| crystal | symmetry | case | method | remark | result |
|---|---|---|---|---|---|
| Rh | Fm-3m | Br trapped at a vacancy | PBEsol on rescaled r2SCAN geometries | not checked against measurements; the small cell strains the interstitial, raising its energy | log10 of the vacancy-to-host-atom ratio at which half of the bromine is trapped at 100 °C -89.3; log10 of the vacancy-to-host-atom ratio at which half of the bromine is trapped at 400 °C -50.3; log10 of the vacancy-to-host-atom ratio at which half of the bromine is trapped at 800 °C -32.2 |
| elementary step Ru(C2H5)* + O* → Ru(CH3CH)* + OH* on Ru(10-11) | - | - | optB88-vdW//rev-vdW-DF2 | this method puts whole depositions too far uphill | reaction energy for separately adsorbed reactants and products 0.57 eV |
| hydroxylated α-Al2O3 (0001) facet with bridge-bonded OH at a surface concentration of 15.3/nm² | - | B atom (bonded to 3 H, and to O of the surface) of intact adsorbed BH3, surface concentration Γ = 0.73 nm⁻² | r2SCAN on r2SCAN+rVV10 geometries | - | Q_Bader of B (ground state) 1.89 e; net Bader charge of the core-ionized boron atom, core-hole charge included 0.32 e; core-hole-induced increase in the adsorbate's Bader electron count (overestimates CT) 0.40 |
| freestanding Hf0.5Zr0.5O2 membrane with (-111) faces and 10 cation layers, derived from the monoclinic P21/c polymorph | - | clean surfaces, Hf and Zr occupying alternate lattice planes | r2SCAN+rVV10 | not checked against measurements | mean cation–anion bond length in cation layer 7 (numbered from the higher-vacuum-level side) 2.134 Å; mean cation–anion bond length in cation layer 8 (numbered from the higher-vacuum-level side) 2.133 Å; mean cation–anion bond length in cation layer 9 (numbered from the higher-vacuum-level side) 2.134 Å; mean cation–anion bond length in cation layer 10 (numbered from the higher-vacuum-level side) 2.114 Å |
| polar orthorhombic (Pca21) HfO2 with Ca on 3.12% of the cation sites and compensating vacancies on 1.56% of the O sites | - | (111) film at -3% biaxial strain, one quasi-random Hf31CaO63 cell, uniform polarization reversal through the tetragonal structure | r2SCAN+rVV10 | the tetragonal structure is no minimum here, so the path may pass by others | mean anion displacement relative to the cations 0.564 Å; path-averaged effective charge of an anion -1.96 e |
| Si32P4O74 supercell representing PSG with Si/P = 8 | - | reaction Si-O + H2 → Si-H + H-O of one molecule with one Si-O bond, attack on the Si of an SiO4 unit at one 1.63 Å bond chosen for a low saddle point, leaving O shared by 2 Si with a bridging angle of 132° | r2SCAN+rVV10 | the glass is a bond-switching model | theoretical zone-center band gap of the bare supercell before adding the molecule 5.85 eV; theoretical zone-centre energy gap of the cell before the neighbouring molecule reacts 5.90 eV; theoretical Γ-point band gap of the cell at the transition state 5.96 eV; theoretical Γ-point electronic gap of the cell in the reaction's final state 5.90 eV |
| polar o-phase (Pca21) Hf0.5Zr0.5O2 containing uncompensated O vacancies at a site concentration of 3.12% | - | (001)-oriented film at +2% biaxial strain, single Hf16Zr16O62 special quasirandom structure | r2SCAN | not checked against measurements | mean strain-clamped static permittivity, electronic plus ionic 26.0; out-of-plane static dielectric constant at fixed strain 26.5; mean optical dielectric constant 5.27; static relative permittivity ε_r along the long axis a at constant strain 22.2; low-frequency dielectric constant along [010], clamped cell 29.4; ε_cc(0) at fixed strain, c being the polar axis 26.5 |
| methylated silica glass (SiCOH) with three Si atoms per methyl group (simulation cell Si30C10O55H30) | - | reaction Si-O + NH3 → Si-NH2 + H-O of one molecule with one Si-O bond, scission of a representative 1.62 Å bond, with 4 O around the attacked silicon and 2 Si subtending 137° at the leaving oxygen | PBE0-D3(BJ) on r2SCAN+rVV10 geometries | the glass is a bond-switching model | theoretical zone-center band gap of the bare supercell before adding the molecule 7.95 eV; theoretical zone-centre energy gap of the cell before the neighbouring molecule reacts 6.62 eV; theoretical Γ-point band gap of the cell at the transition state 7.30 eV; theoretical Γ-point electronic gap of the cell in the reaction's final state 7.17 eV |
| InGaZnO4 in the amorphous phase | - | O atom (bonded to 4 Zn; 3.28 Å from the defect) at an O vacancy (charge +2; the missing O was bonded to 1 In, 1 Ga and 1 Zn; nearest metals Zn at 2.3 Å, In at 2.6 Å, Ga at 2.7 Å, Zn at 3.2 Å and In at 3.4 Å) | LAK on r2SCAN geometries | such values missed their lab check; a learned potential made the glass | ¹⁷O QCC (C_Q) 2.40 MHz |
| isolated neutral As–Ir diatomic system | - | spin treatment: unrestricted, state: lowest found | scalar-relativistic r2SCAN | - | expectation value of S² at a separation of 1.4 Å 0.00; expectation value of S² at a separation of 1.5 Å 0.00; expectation value of S² at a separation of 1.6 Å 0.00; expectation value of S² at a separation of 1.8 Å 0.00; expectation value of S² at a separation of 2 Å 0.00 |
| methylated amorphous SiO2 (a model of SiOCH), with 2.8 Si-CH3 and 1.4 OH per nm² | - | (2,4-dimethylpentadienyl)(ethylcyclopentadienyl)ruthenium adsorbed on a full inhibitor layer of bis(dimethylamino)dimethylsilane (bound by SiMe2(NMe2)2 + H* → SiC4H12N* + C2H7N; 0.7 per nm²), 1.45 nm² cell | r2SCAN+rVV10 | one patch of a glass that a learned potential made; the slab may have a lower form | shortest adsorbate–surface Ru–H distance (Ru of the adsorbate, H of the surface) 3.16 Å; Ru height of the precursor above the pristine layer's top heavy atom 0.2 Å; net QTAIM (Bader) charge of the adsorbed species 0.02 e |
| gaseous PdH2 | - | name: palladium dihydride | PBE0-D3(BJ)//ωB97X-D3(BJ) | not checked against measurements; a species has a lower, rearranged form | vertical IP 9.25 eV; IP_ad (cation rearranges during geometry optimization) 6.77 eV; vertical electron affinity (VEA) 2.05 eV; adiabatic electron affinity 2.14 eV |
| SiO2 on Si(001) (model 2) | - | Si atom (bonded to 1 H at 1.48 Å, 2 O at 1.61 to 1.64 Å and 1 Si at 2.36 Å; bonded to the added H; 0.6 Å into the Si from the interface) at a regular Si-Si bond with added 2 H (charge 0; 1.3 Å into the Si from the interface) in a stack | PBEsol ΔSCF on HSE06 geometries | atoms' shifts narrowly missed their lab check; one small model of the interface; atoms move off their sites; the named bond stays whole, and another breaks; the frozen core made Si's shifts 12% too large in test molecules | Si 2p core-level shift (CLS) referenced to the same atom in the defect-free cell 0.08 eV; Si 2p ΔBE, initial-state part (with defect minus without, same atom) -0.34 eV; core-hole screening contribution to the Si 2p shift with respect to the same atom in the absence of the defect 0.42 eV |
| reaction Sc(acac)* → Sc* + acac* on Sc/Si-terminated ScSi(010) (axes c < a < b) | - | acac: acetylacetonate | optB88-vdW//rev-vdW-DF2 | this method puts whole depositions too far uphill; the program warned about an electronic state | reaction energy for separately adsorbed reactants and products 2.21 eV |
| elementary step AlF2* + * → AlF* + F* on Mo(321) | - | - | harmonic transition-state theory on optB88-vdW//rev-vdW-DF2 | the same calculation in rev-vdW-DF2 missed its lab check on barriers | log10 of the forward rate coefficient in s⁻¹ at 200 °C 11.1; log10 of the forward rate coefficient in s⁻¹ at 300 °C 11.4; log10 of the forward rate coefficient in s⁻¹ at 400 °C 11.5; log10 of the reverse rate constant in s⁻¹ at 300 °C, per site at unit coverages 9.0 |
| uncovered (110) face of tungsten | - | C atom (in C6H13S; bonded to 2 H and 2 C; C-C 1.52 to 1.53 Å) of reacted HexSH (split into C6H13S (on W) and H (on W)), surface concentration Γ = 0.88 nm⁻² | r2SCAN on r2SCAN+rVV10 geometries | other products may be lower | Q_Bader of C (ground state) 0.04 e; net Bader charge of the core-ionized carbon atom, core-hole charge included -1.06 e; core-hole-induced increase in the adsorbate's Bader electron count (overestimates CT) 0.50 |